Calculated properties

When NaNi₃CoO₅ (space group P2/m) is calculated with r²SCAN, the V/N is 9.2 Å^3/atom.
When AgO2 (space group Pa-3) is calculated with GGA-PBE, the modulus of rigidity (G) is 16 GPa and the Young's modulus E is 45 GPa.
We ran r²SCAN on RbKO (space group P4/nmm) and found that its magnetic moment is 0.00 μ_B/atom.
We ran r²SCAN+U+rVV10 on CdMnWI₇ (space group C2/m) and found that its D_calc is 5.75 g/cc and its signed distance to the hull of all other phases (positive above) is 15 meV/atom.
We ran r²SCAN on inverse Heusler Mn₂RhGa (space group F4̄3m) and found that its V/N is 13.9 Å^3/atom.
We ran GGA-PBE on Hf₂Ti₂Nb₂Mo₃ (space group I4/mmm) and found that its calculated Eg is 0.00 eV.
When CsRb2P7 (space group P41) is calculated with HSE, the calculated minimum vertical gap between the valence and conduction bands is 3.06 eV, the D_calc is 2.57 g/cc and the signed distance to the hull of all other phases (positive above) is 24 meV/atom.
We ran r²SCAN+U on CsMnVO4 (space group F-43m) and found that its magnetic moment is 0.00 μ_B/atom.
We ran r²SCAN on NaIr(SO₄)₂ (space group C2/m) and found that its magnetic moment is 0.00 μ_B/atom.
When VBO₄ (space group I4̄) is calculated with r²SCAN, the D_calc is 2.49 g/cc, the signed distance to the hull of all other phases (positive above) is 10 meV/atom and the cohesion energy is 6.19 eV/atom.
We ran GGA-PBE on Cs₆AlSb₃ (space group P6₃/m) and found that its ΔHf is -0.42 eV/atom.
We ran r²SCAN on Sr3Pt17Au5 (space group C2/m) and found that its magnetic moment is 0.00 μ_B/atom.
When Rb4Fe3Cl12 (space group I4/mmm) is calculated with r²SCAN+U+rVV10, the V/N is 25.6 Å^3/atom.
We ran HSE on I₃Br₂Cl (space group Cmcm) and found that its calculated Eg is 2.36 eV.
When Ca₂Cr₂Ge₂C (space group I4/mmm) is calculated with r²SCAN+rVV10, the magnetic moment is 0.59 μ_B/atom.
We ran PBE0 on Ba₂Zr₃F₁₆ (space group P1̄) and found that its ΔHf is -4.00 eV/atom.